| Crystal | Symmetry | Theory | States at the Fermi level [per eV per atom] |
|---|---|---|---|
| Sc3Cu8In | P3m1 | r²SCAN | 0.52 |
| Pt2Ba6HI3 | C2/m, No. 12 | r²SCAN+rVV10 | 0.71 |
| Fe2Al3Si | Fd-3m | r²SCAN | 0.32 |
| IrCoMnW | Pmmm, No. 47 | r²SCAN | 0.45 |
| CuNiSe4 | P21/c | r²SCAN | 0.34 |
| Pd2Te3Se | C2/m | r²SCAN+rVV10 | 0.37 |
| Ti2S | Pnnm, No. 58 | r²SCAN | 0.62 |
| Cu4Pt2Pd3 | C2/m, No. 12 | r²SCAN | 0.61 |